Computed values

Formula; Space group; System; observed; Functional; Remark; Result
MgCd4S4Te; R3m, rhombohedral; +2.4% uniaxial strain along [0001]; -; HSE06 hybrid DFT; -; theoretical E_gap 0.68 eV
Lu3RuGa2Zn3; P-62m, hexagonal; -; -; SOGGA; -; density of states within about 0.2 eV of the Fermi energy 0.850 states/eV per atom
HgZn5S4Te2; R3, rhombohedral; -; -; DFT (PBEsol); -; "second-order elastic constant C13 38.33 GPa; second-order elastic constant C33 121.4 GPa; second-order elastic constant C44 21.47 GPa; Poisson's ratio (Hill) 0.318; longitudinal sound speed in the polycrystalline material 4.245 km/s; polycrystalline shear wave velocity 2.195 km/s"
W3Pt2Ni; P4/mmm; -; -; PET-OMat-S (machine-learned potential); -; compression modulus 269 GPa
Cd3PbS3Se; Amm2, orthorhombic; -; -; DFT (PBEsol); -; "crystal density 5.344 g/cm³; average nearest-neighbor distance ⟨dNN⟩ 2.575 angstrom; unit-cell edge length a 4.223 angstrom; lattice constant b 8.852 angstrom; c lattice constant 11.96 angstrom; mean Pb-site bond distance (CN = 4) 2.792 angstrom"
Co2PtAl3; Cmmm, orthorhombic; -; -; r²SCAN+rVV10; -; density of states within about 0.2 eV of the Fermi energy 0.356 states/eV per atom
anatase (titania); -; +3.38% shear strain between [001] and [100]; unstrained TiO2 (anatase, I41/amd): electron mass 1 m_e (approximate); GFN1-xTB (tight binding); doubtful; conduction-band effective mass 1.12 m₀
W5CoRu5Pt; Imm2, orthorhombic; -; -; r²SCAN+rVV10; -; atomic volume 14.2 Å^3/atom
Mn6RuPd; Pm-3, cubic; -; -; r²SCAN+rVV10; "not the ground state; doubtful"; "density of states within about 0.2 eV of the Fermi energy 0.967 states/eV per atom; electron spin polarization in an energy window around EF -19.96 %; largest local spin magnetic moment μ_spin 3.715 μB"
Ga2SeS; P2/m, monoclinic; -0.5% uniaxial strain along [010]; -; AK13; -; theoretical E_gap 1.94 eV
TiSi3O8; P2/m; +1.5% biaxial strain in the (001) plane; -; rigid-ion Morse (force field); -; "strain-induced change in total energy 6.519 meV per atom; mean in-plane stress σ∥ (positive = tensile) 7.698 GPa"
Ga5Al3As8; Amm2; -; -; r2SCAN meta-GGA; -; E_form -0.52 eV/atom